First-principles data

Crystal  Case  Functional  Remark  Segregation energy from the ninth atomic layer to the top atomic layer (a covered site) (negative if favourable) [eV]
InP(001) 2×2 surface under H coverage  neutral Se atom on P's site, one H on each dimer, 1.39 nm² cell  HSE06-D3(BJ)//r²SCAN+rVV10  r2SCAN+rVV10 missed its lab check; includes a rearrangement of the surface  -0.16